Simulation summary

compound & case & functional & remark & electron SBH at the interface on the tail side of the polarization vector [eV] & n-type SBH (polarization into the interface) [eV] & depth of the valence-band maximum below the electrode Fermi level (P away from the interface) [eV] & depth of the valence-band maximum below the electrode Fermi level (P toward the interface) [eV] \\
\hline
polar Pca2_1 Hf$_{0.5}$Zr$_{0.5}$O$_{2}$(001) slab between the (0001) faces of two ruthenium electrodes shorted together & 8 cation monolayers, chemically ordered, hcp Ru epitaxially strained to the ferroelectric, atomically sharp interfaces, monodomain, P referenced to the Fm-3m fluorite phase & PBEsol with a finer k-mesh on r²SCAN+rVV10 geometries & the same calculation in HSE06 missed its lab check; the electrode is strained by up to 5.9% & 1.86 & 2.04 & 2.19 & 2.00 \\
polar Pca2_1 Hf$_{0.5}$Zr$_{0.5}$O$_{2}$(001) slab between the (110) faces of two tungsten electrodes shorted together & 8 cation monolayers of ordered alloy, misfit taken up by straining the bcc W, abrupt interfaces, no domain walls, 1/6 ML of O added at the top interface (ML = one per outermost cation), downward polarization referred to cubic fluorite & HSE06 band edges on the r²SCAN+rVV10 line-up & this method missed its lab check & 2.04 & 2.31 & 3.73 & 3.45 \\